DFT results

crystal	space group	case	functional	remark	result
keithconnite (Pd20Te7)	-	(01-12) face	RPBE	-	energy of hydrogen adsorption with the revised Perdew–Burke–Ernzerhof (RPBE) functional -0.43 eV
CoTa3S6(0001) surface	#182	slab: large	RPBE	-	energy of hydrogen adsorption with the revised Perdew–Burke–Ernzerhof (RPBE) functional 0.20 eV; RPBE adsorption energy of OH -0.32 eV; RPBE-calculated ΔE_ads(H) − ΔE_ads(OH) 0.52 eV
Os2Ga5Si(111) surface	#58	slab: large	RPBE	-	energy of hydrogen adsorption with the revised Perdew–Burke–Ernzerhof (RPBE) functional -0.55 eV; energy of sulfur adsorption with the revised Perdew–Burke–Ernzerhof (RPBE) functional -0.73 eV; RPBE adsorption energy difference E_ads(H) − E_ads(S) 0.17 eV
YNiSn3(112) surface	#139	-	RPBE	-	energy of hydrogen adsorption with the revised Perdew–Burke–Ernzerhof (RPBE) functional -0.13 eV; RPBE adsorption energy of CH3 0.77 eV; RPBE-calculated ΔE_ads(H) − ΔE_ads(CH3) -0.90 eV
NiPt3(0001) surface	#166	slab: large	RPBE	-	energy of hydrogen adsorption with the revised Perdew–Burke–Ernzerhof (RPBE) functional -0.02 eV; energy of oxygen adsorption with the revised Perdew–Burke–Ernzerhof (RPBE) functional 2.23 eV; RPBE adsorption energy difference E_ads(H) − E_ads(O) -2.25 eV
MoGaAl(010) surface	#63	-	RPBE	-	energy of hydrogen adsorption with the revised Perdew–Burke–Ernzerhof (RPBE) functional 0.06 eV
Ti9N10(010) surface	#65	slab: large	RPBE	-	energy of hydrogen adsorption with the revised Perdew–Burke–Ernzerhof (RPBE) functional 0.33 eV
Li2TiAs2(0001) surface	#164	slab: large	RPBE	-	energy of hydrogen adsorption with the revised Perdew–Burke–Ernzerhof (RPBE) functional 0.53 eV; RPBE adsorption energy of CO -0.19 eV; RPBE-calculated ΔE_ads(H) − ΔE_ads(CO) 0.71 eV
Ho5Ru2Te2(100) surface	#64	-	RPBE	-	energy of hydrogen adsorption with the revised Perdew–Burke–Ernzerhof (RPBE) functional -0.45 eV; RPBE adsorption energy of CO -0.67 eV; RPBE-calculated ΔE_ads(H) − ΔE_ads(CO) 0.22 eV
Y4BiSb3(01-18) surface	#166	-	RPBE	-	energy of hydrogen adsorption with the revised Perdew–Burke–Ernzerhof (RPBE) functional 0.72 eV; RPBE adsorption energy of CO -0.47 eV; RPBE-calculated ΔE_ads(H) − ΔE_ads(CO) 1.19 eV
Ta3W4C3	P4/nmm	(001) surface	RPBE	-	energy of hydrogen adsorption with the revised Perdew–Burke–Ernzerhof (RPBE) functional 0.14 eV
RhIn13Bi13	#146	-	RPBE	−0.08 eV and +0.24 eV on other faces	energy of hydrogen adsorption with the revised Perdew–Burke–Ernzerhof (RPBE) functional 0.29 eV